Computed values

ordered In₀.₇₅Ga₀.₂₅Te (No. 2) / PBEsol / density of states within about 0.2 eV of the Fermi level 0.431 states/eV per atom